First-principles data

SnS-type PbSnSSe monolayer with Sn and Se on top and Pb and S on the bottom, undistorted form, cell fixed to the polar phase by PBEsol (remark: not checked against measurements; it has no polar well) => total energy with respect to the polar structure 0.01 meV per 4-atom cell
an SnS-type monolayer of SnSe, at -4% biaxial strain, in a form that is relaxed from a start with the two planes slid opposite ways, and the metals close together between the chalcogens, on the polar form's lattice by PBEsol (remark: not checked against measurements; the gap closes, so it's sensitive to the k-mesh; it has no polar well) => total energy with respect to the polar structure 274.90 meV per 4-atom cell
SnS-type SiGeSeTe monolayer with Si and Se on top and Ge and Te on the bottom, with the polar displacement turned along the zigzag axis, on the polar form's lattice by LDA (remark: not checked against measurements; the gap closes away from the polar form, so it's sensitive to the k-mesh; the gap closes, so it's sensitive to the k-mesh) => total energy with respect to the polar structure 67.89 meV per 4-atom cell
single layer of SnS-type SnS, at +2% biaxial strain, in a form that is relaxed from a start with the two planes slid opposite ways, and the metals close together between the chalcogens, on the polar form's lattice by PBEsol (remark: not checked against measurements) => total energy with respect to the polar structure 393.89 meV per 4-atom cell